First-principles data

1. monoclinic Fe1 P2 Ru1 (P2₁/m, No. 11), +0.5% biaxial strain in the (001) plane: PET-OMat-S (machine-learned potential) mean atomic volume 12.6 A^3/atom
2. BeCu2PbTe4 (C2): hybrid DFT (HSE06) calculated bandgap 0.00 eV
3. orthorhombic Ta7 V1 (Pmmm, No. 47): DFT (r2SCAN) mean atomic volume 17.5 A^3/atom
4. trigonal Al6 As1 N2 P3 (P3m1, No. 156): DFT (r2SCAN) heat of formation -0.70 eV atom⁻¹
5. trigonal Ac1 Fe1 H6 Li1 (P3m1, No. 156), -1.5% uniaxial strain along [0001]: DFT (r2SCAN) me* 0.95 m0
6. monoclinic Ni1 P3 Si2 (Cm, No. 8), Cm order: BEEF-vdW electronic density of states near the Fermi level (within about 0.4 eV) 0.322 states/eV per atom, energy relative to the Imm2 ordering 53.24 meV/atom
7. tetragonal Co15 Fe4 Mn1 (P4/mmm, No. 123): MEAM (force field) mean atomic volume 11.3 A^3/atom
8. tetragonal Ba2 Bi1 F1 O3 (P4/nmm, No. 129): DFT-PBEsol mean atomic volume 19.9 A^3/atom
9. trigonal Pt1 Se6 Sn1 Zr1 (P3m1, No. 156): r²SCAN-L calculated minimum vertical band gap 1.026 eV
10. orthorhombic Al2 Cu1 Ni1 Rh2 (Cmmm, No. 65): DFT (LDA) electronic density of states near the Fermi level (within about 0.4 eV) 0.582 states/eV per atom
11. CdGa3 (Cmmm), -1% uniaxial strain along [010]: DFT (r2SCAN) electronic density of states near the Fermi level (within about 0.2 eV) 0.336 states/eV per atom, σ (uniaxial, tension positive) -0.518 GPa
12. orthorhombic Ca1 Hf3 O9 Pb2 (Cmmm, No. 65): evGW@r²SCAN calculated minimum vertical band gap 4.222 eV